Relaxed structures from a DFT study of B on Si's site next to interstitial Mn in Si (Fd-3m)

They can include metastable forms, forms that only their symmetry keeps from distorting, and reference structures, such as a clean host or a free molecule. Many lattices were held, and may come from another functional. Learned potentials proposed many of the starting structures, and made any amorphous part.

A supercell with the defect (1 B, 1 Mn and 215 Si atoms, net moment 4 μB), relaxed in r2SCAN:
217
Lattice="16.3327 0 0 0 0 16.3327 0 -16.3327 0" pbc="T T T"
Si 0.682 -15.657 0.683
Si 6.12 -15.654 0.677
Si 11.573 -15.656 0.681
Si 3.406 -12.929 0.684
Si 8.848 -12.933 0.682
Si 14.292 -12.938 0.68
Si 0.681 -10.206 0.682
Si 6.126 -10.207 0.681
Si 11.572 -10.21 0.68
Si 3.4 -7.485 0.683
Si 8.848 -7.485 0.68
Si 14.293 -7.482 0.672
Si 0.68 -4.762 0.679
Si 6.123 -4.763 0.683
Si 11.57 -4.763 0.679
Si 3.402 -2.042 0.681
Si 8.848 -2.042 0.678
Si 14.295 -2.043 0.681
Si 4.765 -14.294 2.044
Si 10.21 -14.295 2.043
Si 15.654 -14.296 2.043
Si 2.04 -11.57 2.044
Si 7.487 -11.57 2.041
Si 12.933 -11.573 2.042
Si 4.763 -8.846 2.041
Si 10.21 -8.847 2.039
Si 15.651 -8.842 2.047
Si 2.038 -6.122 2.044
Si 7.485 -6.125 2.042
Si 12.933 -6.124 2.038
Si 4.76 -3.401 2.046
Si 10.207 -3.402 2.041
Si 15.654 -3.403 2.044
Si 2.043 -0.682 2.046
Si 7.482 -0.681 2.045
Si 12.933 -0.683 2.042
Si 3.401 -15.654 3.407
Si 8.851 -15.656 3.409
Si 14.293 -15.657 3.406
Si 0.681 -12.934 3.406
Si 6.125 -12.93 3.403
Si 11.571 -12.934 3.405
Si 3.4 -10.205 3.404
Si 8.847 -10.207 3.402
Si 14.293 -10.216 3.408
Si 0.675 -7.473 3.415
Si 6.121 -7.484 3.404
Si 11.569 -7.485 3.4
Si 3.395 -4.759 3.41
Si 8.843 -4.762 3.404
Si 14.289 -4.763 3.406
Si 0.677 -2.041 3.408
Si 6.112 -2.039 3.415
Si 11.569 -2.043 3.405
Si 2.042 -14.294 4.767
Si 7.484 -14.294 4.763
Si 12.932 -14.297 4.767
Si 4.763 -11.567 4.763
Si 10.208 -11.569 4.761
Si 15.652 -11.583 4.777
Si 2.038 -8.843 4.766
Si 7.484 -8.846 4.763
Si 12.933 -8.844 4.759
Si 4.759 -6.122 4.766
Si 10.206 -6.124 4.762
Si 15.651 -6.103 4.786
Si 2.035 -3.398 4.776
Si 7.481 -3.401 4.767
Si 12.929 -3.403 4.766
Si 4.742 -0.683 4.785
Si 10.218 -0.682 4.776
Si 15.65 -0.682 4.773
Si 0.685 -15.655 6.132
Si 6.121 -15.653 6.126
Si 11.592 -15.66 6.144
Si 14.296 -12.959 6.144
Si 3.405 -12.932 6.123
Si 8.844 -12.929 6.123
Si 0.681 -10.211 6.127
Si 6.122 -10.205 6.126
Si 11.568 -10.203 6.119
Si 3.395 -7.479 6.13
Si 8.842 -7.484 6.125
Si 14.291 -7.488 6.127
Si 6.115 -4.759 6.13
Si 11.568 -4.767 6.124
Si 8.846 -2.043 6.127
Si 14.286 -2.044 6.133
Si 0.667 -4.725 6.163
Si 3.364 -2.034 6.161
Si 4.763 -14.292 7.487
Si 10.204 -14.3 7.476
Si 15.657 -14.326 7.518
Si 2.046 -11.57 7.483
Si 7.483 -11.569 7.487
Si 12.942 -11.561 7.47
Si 4.76 -8.842 7.488
Si 10.207 -8.844 7.486
Si 15.655 -8.849 7.488
Si 2.034 -6.111 7.49
Si 7.481 -6.121 7.487
Si 12.932 -6.126 7.484
Si 4.75 -3.396 7.492
Si 10.209 -3.404 7.484
Si 15.652 -3.342 7.545
Si 1.984 -0.688 7.545
Si 7.483 -0.681 7.485
Si 12.963 -0.677 7.522
Si 3.397 -15.653 8.843
Si 8.845 -15.656 8.847
Si 0.69 -12.94 8.839
Si 6.123 -12.933 8.849
Si 11.556 -12.909 8.809
Si 3.402 -10.21 8.849
Si 8.844 -10.206 8.846
Si 0.677 -7.481 8.849
Si 11.571 -7.486 8.846
Si 8.847 -4.763 8.848
Si 14.288 -4.759 8.842
Si 6.119 -2.039 8.849
Si 11.575 -2.048 8.84
Si 14.439 -15.787 8.933
Si 14.294 -10.213 8.851
Si 6.11 -7.472 8.85
Si 3.362 -4.725 8.857
Si 0.517 -1.882 9.01
Si 12.904 -14.304 10.134
Si 2.01 -14.325 10.205
Si 7.486 -14.293 10.208
Si 4.752 -11.582 10.21
Si 10.208 -11.57 10.213
Si 15.661 -11.587 10.201
Si 2.04 -8.846 10.205
Si 7.48 -8.84 10.208
Si 12.934 -8.848 10.207
Si 4.74 -6.101 10.206
Si 10.22 -6.114 10.206
Si 15.652 -6.115 10.208
Si 7.483 -3.401 10.206
Si 12.96 -3.373 10.202
Si 1.982 -3.342 10.207
Si 4.756 -0.679 10.21
Si 10.21 -0.691 10.194
B 15.643 -0.692 10.215
Si 0.593 -15.786 11.42
Si 14.447 -1.989 11.413
Mn 14.374 -15.712 11.487
Si 6.122 -15.654 11.568
Si 11.549 -15.655 11.553
Si 3.383 -12.957 11.566
Si 14.304 -12.962 11.558
Si 8.849 -12.936 11.57
Si 0.677 -10.211 11.566
Si 6.121 -10.214 11.569
Si 11.579 -10.215 11.569
Si 3.401 -7.485 11.569
Si 8.854 -7.483 11.567
Si 14.294 -7.484 11.565
Si 0.686 -4.758 11.572
Si 6.121 -4.761 11.569
Si 11.592 -4.745 11.562
Si 3.393 -2.041 11.573
Si 8.846 -2.041 11.566
Si 4.762 -14.293 12.93
Si 10.213 -14.293 12.933
Si 2.056 -11.56 12.918
Si 7.488 -11.57 12.929
Si 12.937 -11.592 12.924
Si 4.768 -8.843 12.927
Si 10.214 -8.85 12.928
Si 15.653 -8.846 12.927
Si 2.044 -6.124 12.928
Si 7.488 -6.123 12.927
Si 12.933 -6.121 12.925
Si 4.761 -3.399 12.929
Si 10.21 -3.405 12.92
Si 15.658 -3.372 12.9
Si 2.005 -0.673 12.896
Si 7.485 -0.68 12.928
Si 12.957 -0.729 12.901
Si 15.728 -14.303 12.956
Si 3.383 -15.656 14.268
Si 8.848 -15.654 14.289
Si 14.308 -15.656 14.308
Si 0.718 -12.909 14.305
Si 6.124 -12.932 14.291
Si 11.568 -12.933 14.294
Si 3.408 -10.202 14.292
Si 8.849 -10.209 14.29
Si 14.292 -10.214 14.282
Si 0.681 -7.483 14.288
Si 6.127 -7.484 14.291
Si 11.572 -7.484 14.288
Si 3.405 -4.766 14.291
Si 8.847 -4.762 14.29
Si 14.296 -4.745 14.266
Si 11.575 -2.056 14.286
Si 0.689 -2.048 14.284
Si 6.121 -2.04 14.291
Si 12.929 -14.295 15.648
Si 12.932 -8.849 15.647
Si 10.209 -6.124 15.65
Si 15.652 -6.112 15.638
Si 4.751 -0.678 15.642
Si 10.216 -0.677 15.645
Si 15.667 -0.692 15.65
Si 2.052 -14.3 15.658
Si 7.486 -14.293 15.652
Si 4.766 -11.568 15.652
Si 10.209 -11.57 15.653
Si 15.647 -11.57 15.652
Si 2.04 -8.844 15.651
Si 7.488 -8.846 15.651
Si 4.764 -6.125 15.653
Si 2.045 -3.404 15.651
Si 7.484 -3.401 15.651
Si 12.941 -3.407 15.65

A supercell with the defect (1 B, 1 Mn and 63 Si atoms, net moment 4 μB), relaxed in r2SCAN:
65
Lattice="10.8884 0 0 0 0 10.8885 0 -10.8885 0" pbc="T T T"
Si 6.043 -10.336 0.542
Si 3.558 -1.998 0.524
Mn 3.481 -10.281 0.602
Si 0.666 -10.217 0.665
Si 3.418 -7.511 0.665
Si 8.843 -7.513 0.68
Si 0.703 -4.757 0.676
Si 6.131 -4.767 0.681
Si 8.842 -2.046 0.683
Si 10.219 -8.855 2.043
Si 2.052 -6.144 2.032
Si 7.507 -6.12 2.029
Si 4.773 -3.38 2.011
Si 10.213 -3.406 2.034
Si 2.073 -0.733 2.011
Si 7.457 -0.676 2.011
Si 4.836 -8.85 2.069
Si 3.418 -10.219 3.419
Si 8.834 -10.213 3.388
Si 0.683 -7.492 3.403
Si 6.16 -7.455 3.426
Si 3.407 -4.756 3.379
Si 8.853 -4.762 3.407
Si 0.674 -2.051 3.41
Si 6.131 -2.049 3.398
Si 2.041 -8.856 4.756
Si 7.493 -8.855 4.769
Si 4.757 -6.108 4.779
Si 10.213 -6.126 4.759
Si 2.049 -3.407 4.758
Si 7.486 -3.402 4.767
Si 4.777 -0.692 4.765
Si 10.194 -0.678 4.777
Si 0.695 -10.215 6.139
Si 6.13 -10.218 6.132
Si 3.405 -7.514 6.132
Si 8.846 -7.481 6.124
Si 0.677 -4.761 6.119
Si 3.4 -2.046 6.129
Si 6.116 -4.731 6.156
Si 8.817 -2.041 6.153
Si 4.768 -8.878 7.511
Si 10.202 -8.855 7.478
Si 2.055 -6.119 7.465
Si 7.485 -6.115 7.484
Si 10.204 -3.401 7.485
Si 4.766 -3.346 7.541
Si 2.072 -0.679 7.515
Si 7.434 -0.696 7.538
Si 8.84 -10.216 8.843
Si 0.657 -7.455 8.81
Si 6.134 -7.494 8.839
Si 3.402 -4.766 8.841
Si 0.684 -2.05 8.843
Si 3.541 -10.337 8.929
Si 8.814 -4.731 8.852
Si 5.96 -1.889 9.011
Si 2.015 -8.848 10.134
Si 7.463 -8.876 10.206
Si 4.776 -6.131 10.196
Si 10.192 -6.107 10.212
Si 2.072 -3.38 10.199
Si 7.43 -3.346 10.204
B 4.76 -0.684 10.211
Si 10.206 -0.691 10.196

A supercell with the defect (1 B, 1 Mn and 63 Si atoms, net moment 4 μB), relaxed in HSE06:
65
Lattice="10.8884 0 0 0 0 10.8885 0 -10.8885 0" pbc="T T T"
Si 6.047 -10.337 0.538
Si 3.562 -2.007 0.52
Mn 3.457 -10.29 0.624
Si 0.656 -10.216 0.665
Si 3.419 -7.505 0.665
Si 8.842 -7.512 0.68
Si 0.702 -4.756 0.676
Si 6.132 -4.767 0.681
Si 8.842 -2.047 0.682
Si 10.216 -8.852 2.043
Si 2.052 -6.14 2.031
Si 7.507 -6.119 2.028
Si 4.776 -3.382 2.011
Si 10.211 -3.408 2.032
Si 2.059 -0.746 2.025
Si 7.46 -0.676 2.009
Si 4.847 -8.842 2.071
Si 3.419 -10.218 3.427
Si 8.834 -10.213 3.387
Si 0.684 -7.491 3.401
Si 6.164 -7.452 3.432
Si 3.407 -4.756 3.38
Si 8.852 -4.763 3.406
Si 0.665 -2.06 3.418
Si 6.132 -2.048 3.397
Si 2.041 -8.854 4.757
Si 7.495 -8.855 4.77
Si 4.757 -6.106 4.781
Si 10.214 -6.126 4.759
Si 2.051 -3.409 4.76
Si 7.487 -3.401 4.767
Si 4.78 -0.693 4.767
Si 10.193 -0.676 4.778
Si 0.696 -10.215 6.138
Si 6.131 -10.219 6.133
Si 3.405 -7.514 6.132
Si 8.847 -7.482 6.124
Si 0.677 -4.762 6.12
Si 3.401 -2.047 6.129
Si 6.117 -4.731 6.156
Si 8.817 -2.04 6.154
Si 4.77 -8.876 7.508
Si 10.202 -8.855 7.476
Si 2.055 -6.119 7.464
Si 7.487 -6.114 7.483
Si 10.205 -3.4 7.484
Si 4.768 -3.346 7.54
Si 2.075 -0.678 7.512
Si 7.434 -0.698 7.539
Si 8.84 -10.217 8.842
Si 0.652 -7.452 8.807
Si 6.134 -7.494 8.839
Si 3.402 -4.767 8.84
Si 0.686 -2.048 8.841
Si 3.544 -10.337 8.924
Si 8.814 -4.73 8.853
Si 5.961 -1.892 9.01
Si 2.012 -8.84 10.125
Si 7.465 -8.875 10.204
Si 4.777 -6.129 10.195
Si 10.191 -6.105 10.212
Si 2.071 -3.382 10.196
Si 7.431 -3.346 10.203
B 4.766 -0.683 10.205
Si 10.205 -0.691 10.194

A supercell with the defect (1 B, 1 Mn and 63 Si atoms, net moment 4 μB), relaxed in PBEsol:
65
Lattice="10.8884 0 0 0 0 10.8885 0 -10.8885 0" pbc="T T T"
Si 6.022 -10.346 0.538
Si 3.567 -1.975 0.515
Mn 3.488 -10.268 0.594
Si 0.684 -10.217 0.66
Si 3.42 -7.533 0.663
Si 8.843 -7.519 0.678
Si 0.708 -4.758 0.676
Si 6.129 -4.766 0.681
Si 8.841 -2.046 0.684
Si 10.226 -8.859 2.039
Si 2.057 -6.155 2.026
Si 7.511 -6.119 2.026
Si 4.77 -3.372 2.006
Si 10.217 -3.406 2.035
Si 2.086 -0.731 1.998
Si 7.448 -0.675 2.007
Si 4.84 -8.861 2.063
Si 3.423 -10.22 3.403
Si 8.832 -10.212 3.382
Si 0.683 -7.493 3.403
Si 6.161 -7.451 3.421
Si 3.407 -4.756 3.374
Si 8.855 -4.762 3.408
Si 6.131 -2.052 3.4
Si 0.678 -2.043 3.405
Si 2.044 -8.862 4.749
Si 7.491 -8.856 4.767
Si 4.754 -6.106 4.78
Si 10.214 -6.128 4.76
Si 2.049 -3.406 4.755
Si 7.487 -3.404 4.769
Si 4.775 -0.693 4.763
Si 10.192 -0.676 4.777
Si 0.698 -10.215 6.14
Si 6.127 -10.218 6.134
Si 3.406 -7.52 6.13
Si 8.846 -7.481 6.124
Si 0.676 -4.761 6.118
Si 3.399 -2.046 6.131
Si 6.115 -4.726 6.161
Si 8.815 -2.04 6.156
Si 4.762 -8.883 7.519
Si 10.203 -8.857 7.481
Si 2.059 -6.119 7.461
Si 7.484 -6.115 7.484
Si 10.203 -3.402 7.484
Si 4.765 -3.338 7.55
Si 2.075 -0.677 7.524
Si 7.429 -0.7 7.545
Si 8.839 -10.217 8.847
Si 0.661 -7.451 8.81
Si 6.134 -7.496 8.84
Si 3.403 -4.767 8.845
Si 0.683 -2.052 8.843
Si 3.545 -10.346 8.947
Si 8.809 -4.726 8.852
Si 5.944 -1.869 9.027
Si 2.021 -8.859 10.129
Si 7.453 -8.883 10.213
Si 4.774 -6.138 10.2
Si 10.19 -6.105 10.215
Si 2.076 -3.373 10.203
Si 7.422 -3.338 10.204
B 4.745 -0.669 10.225
Si 10.21 -0.692 10.199

A supercell with the defect (1 B, 1 Mn and 63 Si atoms, net moment 4 μB), relaxed in RPBE:
65
Lattice="10.8884 0 0 0 0 10.8885 0 -10.8885 0" pbc="T T T"
Si 6.034 -10.34 0.538
Si 3.563 -1.986 0.519
Mn 3.483 -10.268 0.6
Si 0.677 -10.217 0.662
Si 3.421 -7.523 0.665
Si 8.844 -7.517 0.679
Si 0.706 -4.758 0.676
Si 6.129 -4.767 0.68
Si 8.842 -2.046 0.683
Si 10.223 -8.858 2.041
Si 2.054 -6.151 2.028
Si 7.509 -6.119 2.026
Si 4.771 -3.377 2.009
Si 10.215 -3.407 2.034
Si 2.076 -0.738 2.008
Si 7.452 -0.674 2.008
Si 4.845 -8.853 2.07
Si 3.422 -10.221 3.409
Si 8.832 -10.213 3.384
Si 0.684 -7.493 3.402
Si 6.163 -7.449 3.427
Si 3.406 -4.756 3.376
Si 8.854 -4.762 3.407
Si 6.131 -2.05 3.398
Si 0.673 -2.049 3.41
Si 2.044 -8.86 4.751
Si 7.492 -8.856 4.769
Si 4.754 -6.105 4.781
Si 10.213 -6.128 4.759
Si 2.049 -3.407 4.757
Si 7.486 -3.403 4.768
Si 4.776 -0.694 4.764
Si 10.192 -0.677 4.777
Si 0.697 -10.215 6.139
Si 6.128 -10.218 6.133
Si 3.406 -7.518 6.13
Si 8.847 -7.481 6.124
Si 0.676 -4.761 6.118
Si 3.4 -2.046 6.131
Si 6.115 -4.727 6.159
Si 8.815 -2.04 6.155
Si 4.765 -8.88 7.515
Si 10.203 -8.856 7.479
Si 2.057 -6.119 7.463
Si 7.484 -6.115 7.484
Si 10.204 -3.402 7.485
Si 4.766 -3.342 7.546
Si 2.073 -0.677 7.52
Si 7.431 -0.699 7.542
Si 8.839 -10.216 8.845
Si 6.134 -7.495 8.839
Si 0.657 -7.45 8.808
Si 3.403 -4.767 8.843
Si 0.684 -2.051 8.843
Si 3.543 -10.342 8.937
Si 8.81 -4.728 8.852
Si 5.953 -1.879 9.019
Si 2.015 -8.851 10.127
Si 7.458 -8.879 10.21
Si 4.774 -6.136 10.198
Si 10.189 -6.105 10.214
Si 2.074 -3.377 10.202
Si 7.426 -3.342 10.204
B 4.754 -0.678 10.217
Si 10.208 -0.692 10.198
